Calculated properties

When the (105) surface of Li2Ba3Te2F4 (I4/mmm) is calculated with DFT (r2SCAN), the surface energy is 0.4 J/m2.
We ran r2SCAN+rVV10 on the (10$\bar{1}$0) Sb$_2$As surface (P$\bar{3}$m1) (remark: perhaps lowered by a distortion) and found that its surface energy is 0.5 J/m2.
When the (103) surface of LiCa5BiS2F10 (I4mm) is calculated with r2SCAN+rVV10, the surface energy is 0.7 J/m2.
We ran r2SCAN+rVV10 on the (2 1 0) CsRbTlAsTe$_3$ surface (P2$_1$3) and found that its surface energy is 0.3 J/m2.
We ran DFT (r2SCAN) on the (2 0 $\bar{1}$) Lu$_2$Ge$_2$O$_7$ surface (C2/m) and found that its surface energy is 1.1 J/m2.
We ran DFT (r2SCAN) on the (10$\bar{1}$2) MoReSi$_2$ surface (P$\bar{6}$m2) and found that its surface energy is 2.4 J/m2.
We ran DFT (r2SCAN) on the (1 0 $\bar{1}$) Y$_2$S$_3$ surface (C2/m) and found that its surface energy is 0.5 J/m2.
We ran DFT (r2SCAN) on the (2 2 $\bar{1}$) CdBe$_5$Se$_6$ surface (Cm) (remark: may be polar) and found that its surface energy is 0.6 J/m2.
We ran DFT (r2SCAN) on the (10-1) surface of Gd2Si2O7 (P21/c) and found that its surface energy is 0.7 J/m2.
When the (-111) surface of Ag6Ge6Sb5AsSe18 (P1) is calculated with DFT (r2SCAN), the surface energy is 0.3 J/m2.
When the (0 1 1) Be$_2$Mn$_2$Al$_3$Ir$_5$Se$_{16}$ surface (P2/m) is calculated with DFT (r2SCAN) (remark: perhaps lowered by a distortion), the surface energy is 0.8 J/m2.
When the (21$\bar{3}$0) RbCuSe surface (P$\bar{6}$m2) is calculated with r2SCAN+rVV10, the surface energy is 0.5 J/m2.
We ran DFT (r2SCAN) on the (1 1 1) TlS surface (Fm$\bar{3}$m) and found that its surface energy is 0.1 J/m2.
We ran DFT (r2SCAN) on the (0 1 1) y-Y$_2$Si$_2$O$_7$ surface and found that its surface energy is 1.2 J/m2.
When the (0 0 1) Sc$_4$AsSe$_4$ surface (I4/m) is calculated with DFT (r2SCAN), the surface energy is 0.4 J/m2.
We ran r2SCAN+rVV10 on the (1 0 0) AsOCl surface (P2$_1$2$_1$2$_1$) and found that its surface energy is 0.2 J/m2.
We ran DFT (r2SCAN) on the (1 1 $\bar{2}$) Ca$_5$P$_8$ surface (C2/m) and found that its surface energy is 0.8 J/m2.
When the (2 1 0) Ba$_2$PtTiO$_6$ surface (Fm$\bar{3}$m) is calculated with DFT (r2SCAN), the surface energy is 1.3 J/m2.
We ran DFT (r2SCAN) on the (11$\bar{2}$0) TiTa$_4$N$_6$ surface (P6$_3$22) and found that its surface energy is 2.4 J/m2.
We ran r2SCAN+rVV10 on the ($\bar{1}$ 2 1) NF$_3$ surface (P$\bar{1}$) and found that its surface energy is 0.1 J/m2.
We ran DFT (r2SCAN) on the (0 0 1) KNaNbOF$_5$ surface (Pna2$_1$) and found that its surface energy is 0.3 J/m2.
When the (110) surface of LiCu2Sn (Fm-3m) is calculated with DFT (r2SCAN), the surface energy is 0.8 J/m2.
When the (10$\bar{1}$4) Zr$_3$ON surface (R$\bar{3}$) is calculated with DFT (r2SCAN), the surface energy is 2.0 J/m2.
We ran r2SCAN+rVV10 on the (1 1 0) defect chalcopyrite CdGa$_2$Te$_4$ surface (remark: may be polar) and found that its surface energy is 0.5 J/m2.
We ran DFT (r2SCAN) on the (100) surface of Sr4TiTa3O12 (Im-3m) and found that its surface energy is 1.3 J/m2.
When the (2 0 $\bar{1}$) InSb$_2$Se surface (C2/m) is calculated with r2SCAN+rVV10, the surface energy is 0.1 J/m2.
When the (1 1 0) face of pyrolusite (MnO$_2$) is calculated with DFT (r2SCAN), the surface energy is 1.2 J/m2.
We ran r2SCAN+rVV10 on the (01$\bar{1}$2) CsRbCd$_2$Br$_6$ surface (R32) (another cut) and found that its surface energy is 0.4 J/m2.
When the (11-20) surface of WTeSe (P63mc) is calculated with r2SCAN+rVV10, the surface energy is 1.1 J/m2.
We ran DFT (r2SCAN) on the (1 1 1) Tl$_4$Al$_3$Ge$_3$O$_{12}$F surface (P$\bar{4}$3n) and found that its surface energy is 0.8 J/m2.
We ran DFT (r2SCAN) on the (10$\bar{1}$4) Zr$_3$B$_4$N surface (P$\bar{6}$m2) and found that its surface energy is 2.8 J/m2.
We ran r2SCAN+rVV10 on the (1 1 2) BaSnS surface (P4/nmm) and found that its surface energy is 0.1 J/m2.